{"formula": "HfSiO4", "sg": "I41/amd", "case": "P on Si's site next to a vacancy of Si, charge 0, spin 1/2, about C1 symmetry, nucleus: O with 2 Hf at 1.94 to 1.97 Å, 2.5 Å from the atom with the most spin", "xc": "DD-PBE0 on HSE06 geometries", "isotropic ¹⁷O hyperfine coupling a [MHz]": -17.9, "axial ¹⁷O hyperfine coupling b (A∥ = a + 2b) [MHz]": -5.27, "net spin on the atom (in its Voronoi cell) [electrons]": 0.029}